Simulation summary

When the gas-phase reaction LiH → Li + H is calculated with PBE0-D3(BJ), the r(Li-H), leaving ligand, reactant geometry is 1.600 angstrom, the total Mayer-Wiberg bond order to the leaving ligand is 0.64, the relaxed bond force constant k_relaxed for the bond that dissociates is 103 N/m, the Bader fragment charge of the leaving ligand before dissociation is -0.89 e and the D_e (frozen fragment geometries) is 219 kJ/mol.